DFT results

crystal, symmetry, functional, remark, excess enthalpy over a mechanical mixture of Pm-3m WO3 and Pm-3m WS3 [meV/atom]
WS2O, P4/mmm, DFT (r2SCAN), doubtful: the cell and its end members may not have kept one structure, -4.425